Computed values

| crystal | symmetry | case | theory | remark | result | experiment |
|---|---|---|---|---|---|---|
| ZrGaAl2 | P4/mmm | - | DFT (LDA) | - | density of states within about 0.2 eV of the Fermi level 0.459 states/eV per atom; mean Fermi velocity 6.855 10⁵ m/s; shear modulus (Hill average) 60.77 GPa; Young's modulus (Hill average) 154.4 GPa; elastic constant C11 187.1 GPa; elastic constant C12 89.74 GPa | - |
| TiPd7 | P-6m2 | - | MS-B86bl | - | density of states within about 0.2 eV of the Fermi level 1.133 states/eV per atom | - |
| Ag4In3Sn3 | P3m1 | - | DFT-HSE06 | - | density of states within about 0.2 eV of the Fermi level 0.263 states/eV per atom | - |
| ZrCu$_{4}$Ga | F$\bar{4}$3m | - | HSE12 | - | density of states within about 0.2 eV of the Fermi level 0.450 states/eV per atom; elastic constant C11 122.0 GPa; elastic constant C12 134.3 GPa; elastic constant C44 60.02 GPa | - |
| IrNi$_{5}$ | P$\bar{6}$2m | -0.75% biaxial strain in the (0001) plane | rMS-RPBEl | - | density of states within about 0.2 eV of the Fermi level 1.290 states/eV per atom; spin polarisation near the Fermi level -51.42 %; largest spin moment on one atom 0.783 μB | - |
| Pd2CuGe | Fm-3m | on the lattice of Pd2CuSn | LDA (VWN) | - | density of states within about 0.2 eV of the Fermi level 0.622 states/eV per atom; mean Fermi velocity 5.503 10⁵ m/s | - |
| LaAu$_{2}$CdGa$_{2}$ | P$\bar{3}$m1 | -1.5% uniaxial strain along [0001] | DFT-r2SCAN | - | density of states within about 0.2 eV of the Fermi level 0.471 states/eV per atom; uniaxial stress, positive in tension -0.993 GPa | - |
| Pb$_{2}$Si$_{2}$CGe$_{3}$ | Cmm2 | - | DFT-r2SCAN | - | density of states within about 0.2 eV of the Fermi level 0.345 states/eV per atom | - |
| Ni$_{8}$Mg | I4/mmm | - | SCAN+rVV10 | - | density of states within about 0.2 eV of the Fermi level 0.969 states/eV per atom; spin polarisation near the Fermi level -66.57 %; largest spin moment on one atom 0.645 μB | - |
| TiPdSi | P$\bar{6}$2m | - | DFT-r2SCAN | - | density of states within about 0.2 eV of the Fermi level 0.518 states/eV per atom; shear modulus (Hill average) 87.08 GPa; Young's modulus (Hill average) 224.4 GPa; energy relative to the Pnma structure 36.01 meV/atom; Poisson's ratio (Hill average) 0.289; longitudinal speed of sound in a polycrystal 6.547 km/s | - |
| CoPdSn$_{6}$ | R$\bar{3}$ | - | optPBE-vdW | - | density of states within about 0.2 eV of the Fermi level 0.675 states/eV per atom | - |
| ScVCu$_{4}$Ga$_{2}$ | P4/mmm | - | rMS-RPBEl | not the ground state | density of states within about 0.2 eV of the Fermi level 0.392 states/eV per atom; spin polarisation near the Fermi level -0.86 %; largest spin moment on one atom 2.034 μB | - |
| Hf$_{3}$Zr$_{3}$GeSi$_{2}$ | P$\bar{6}$2m | +1.5% biaxial strain in the (11-20) plane | DFT-HSE06 | - | density of states within about 0.2 eV of the Fermi level 0.380 states/eV per atom; energy relative to the unstrained cell 7.042 meV/atom; mean in-plane stress, positive in tension 3.663 GPa | - |
| Sr2Ir | Fm-3m | - | DFT-HSE06 | - | density of states within about 0.2 eV of the Fermi level 0.819 states/eV per atom; mean Fermi velocity 3.989 10⁵ m/s | - |
| U$_{4}$Ir$_{4}$TlIn | P4/m | +0.75% biaxial strain in the (001) plane | DFT-r2SCAN | - | density of states within about 0.2 eV of the Fermi level 1.205 states/eV per atom; spin polarisation near the Fermi level 46.21 %; largest spin moment on one atom 1.829 μB | - |
| TaAs | Fm$\bar{3}$m | - | AM05+SOC | - | density of states within about 0.2 eV of the Fermi level 0.757 states/eV per atom; mean Fermi velocity 5.865 10⁵ m/s | - |
| ZrPdAuTl | F$\bar{4}$3m | - | TM | - | density of states within about 0.2 eV of the Fermi level 0.415 states/eV per atom; mean Fermi velocity 6.011 10⁵ m/s | - |
| V$_{5}$W$_{4}$ | P$\bar{3}$m1 | - | DFT-PBEsol | - | density of states within about 0.2 eV of the Fermi level 0.959 states/eV per atom | - |
| A7 P | R-3m | - | r2SCAN+D3(BJ) | - | density of states within about 0.2 eV of the Fermi level 0.150 states/eV per atom; mean Fermi velocity 6.665 10⁵ m/s | - |
| PtCu$_{5}$Al | R3m | - | EV93 | - | density of states within about 0.2 eV of the Fermi level 0.356 states/eV per atom | - |
| In$_{3}$BN$_{2}$P$_{2}$ | P3m1 | - | vdW-DF3-opt1 | - | density of states within about 0.2 eV of the Fermi level 0.100 states/eV per atom | - |
| AuHg$_{4}$ | I4/mmm | - | DFT-HSE06 | - | density of states within about 0.2 eV of the Fermi level 0.349 states/eV per atom | - |
| ordered YP$_{0.8}$Sb$_{0.2}$ | R$\bar{3}$m | -4.5% biaxial strain in the (10-10) plane | SCAN | - | density of states within about 0.2 eV of the Fermi level 0.149 states/eV per atom | - |
| Y$_{2}$Au$_{3}$Si | Pmm2 | - | MS-PBEl | - | density of states within about 0.2 eV of the Fermi level 0.416 states/eV per atom | - |
| Pd$_{3}$In | Pm$\bar{3}$m | +3.6% biaxial strain in the (110) plane, other dimensions held | DFT-r2SCAN | - | density of states within about 0.2 eV of the Fermi level 0.794 states/eV per atom; mean Fermi velocity 3.523 10⁵ m/s; energy relative to the unstrained cell 40.33 meV/atom; mean in-plane stress, positive in tension 10.22 GPa | - |
| Mg2Sc6O | Fm-3m | -3% biaxial strain in the (110) plane | DFT-PBEsol | - | density of states within about 0.2 eV of the Fermi level 1.072 states/eV per atom; energy relative to the unstrained cell 17.93 meV/atom; mean in-plane stress, positive in tension -4.864 GPa | - |
| ordered Ta$_{1.5}$Nb$_{0.5}$WAg | Pmm2 | at 6 GPa | DFT-PBEsol | - | density of states within about 0.2 eV of the Fermi level 0.811 states/eV per atom | - |
| ThBi | R$\bar{3}$m | +2% uniaxial strain along [0001], other dimensions held | OFR2 | - | density of states within about 0.2 eV of the Fermi level 1.060 states/eV per atom; mean Fermi velocity 5.487 10⁵ m/s | - |
| InSc$_{3}$N$_{3}$Sb | P3m1 | - | r2SCAN+rVV10 | - | density of states within about 0.2 eV of the Fermi level 0.316 states/eV per atom | - |
| NbVB$_{6}$ | Cm | - | DFT (LDA) | - | density of states within about 0.2 eV of the Fermi level 0.147 states/eV per atom | - |
| Ba2ReNiO6 | Fm-3m | - | DFT-PBEsol | - | density of states within about 0.2 eV of the Fermi level 0.679 states/eV per atom; spin polarisation near the Fermi level 15.19 %; largest spin moment on one atom 1.370 μB | Ba2ReNiO6 (six-layer hexagonal, P3m1): ordered moment 1.6 μB (for Ni, along c, neutron powder diffraction) |
| Pt$_{3}$Se | Cmcm | at 8 GPa | DFT-r2SCAN | - | density of states within about 0.2 eV of the Fermi level 0.629 states/eV per atom | - |